First-principles data

Crystal & Symmetry & System & Method & Remark & Result \\
\hline
Fe3Sn & P6_3/mmc & Ru substituting for Sn, site fraction 1/6 & PBEsol & doubtful & density of states within about 0.4 eV of the Fermi level 0.954 states/eV per atom; spin polarisation near the Fermi level -9.00 %; net spin moment of the cell 35.56 μB; largest spin moment on one atom 2.158 μB \\
Al3CoCuHf3Rh & P-6 & - & MACE-MPA-0 (machine-learned potential) & - & volume 16 Å³/atom \\